| compound | symmetry | case | method | remark | result |
|---|---|---|---|---|---|
| tetragonal Al$_4$Pt$_3$IrCa$_2$ | P$\bar{4}$m2, #115 | neutral aluminum interstitial, pure-element reservoirs, 30-atom supercell | rev-vdW-DF2 | doubtful: it includes the strain energy of another functional's geometry | formation energy 2.05 eV |
| monoclinic BiCoNb$_3$ | P2$_1$/m, #11 | - | DFT (PBEsol) | - | volume 18.1 Å³ per atom |
| tetragonal Ga$_2$AuRh$_4$Mn | P4/mmm, #123 | neutral manganese-site vacancy, pure-element reservoirs, 32-atom supercell | r2SCAN meta-GGA | doubtful: it includes the strain energy of another functional's geometry | formation energy 2.44 eV |
| Mg5Rh6Te | Cmmm | (010) surface, 19.7 Å film | DFT (PBEsol) | - | density of states within about 0.2 eV of the Fermi level 0.380 states/eV per atom |
| monoclinic CoSc$_5$(100) surface | C2/m, #12 | 15.2 Å slab | HSE06 hybrid DFT | doubtful: it includes the strain energy of another functional's geometry | surface energy 1.17 J/m² |
| EuRu2Si2 | I4/mmm | - | v2-sregTM | - | density of states within about 0.4 eV of the Fermi level 1.471 states/eV per atom; spin polarisation near the Fermi level 68.56 %; largest spin moment on one atom 6.367 μB |
| hexagonal Al$_5$PdY$_3$(10$\bar{1}$0) surface | P$\bar{6}$2m, #189 | 6.0 Å slab | r²SCAN+SOC | - | density of states within about 0.2 eV of the Fermi level 0.976 states/eV per atom |
| HfTi4NbN6 | P3m1 | Bi substituting for Ti (site 1 of 4), 1 in 16 | MACE-MPA-0 (machine-learned potential) | - | substitution energy 8.89 eV |
| orthorhombic RhW(100) surface | Pmma, #51 | 8.8 Å slab | PET-MAD-S 1.6 (machine-learned potential) | - | surface energy 2.79 J/m² |
| orthorhombic BiInMg$_2$ | Pmmn, #59 | - | DFT (PBEsol) | without LO-TO splitting | highest zone-center phonon 180 cm⁻¹ |
| orthorhombic PdPtTi | Pnma, #62 | neutral palladium-site vacancy, pure-element reservoirs, 24-atom supercell | DFT (PBEsol) | - | formation energy 1.98 eV |
| monoclinic SnZn$_2$Si$_2$O$_8$ | C2/m, #12 | neutral silicon-site vacancy, periodic cell with 26 atoms | HISS | - | net spin moment of the cell 4 μB; largest spin moment on one atom 0.864 μB |
| tetragonal PdKCsH$_2$ | I4mm, #107 | neutral hydrogen-site vacancy (5-fold site), periodic cell with 25 atoms | vdW-DF-C09 | - | net spin moment of the cell 1 μB; largest spin moment on one atom 0.321 μB |
| AgNiTe2 | R-3m | Co substituting for Ag, 1 in 7 | r²SCAN+rVV10 | - | substitution energy 0.99 eV |
| GaAlP2 | P21/m | (001) surface, 6.4 Å film | r2SCAN meta-GGA | - | electron affinity 3.11 eV |
| Sc3InAl2N6 | Pmmm | - | r2SCAN meta-GGA | - | lattice constant a 3.086 Å; lattice constant b 4.429 Å; lattice constant c 9.349 Å |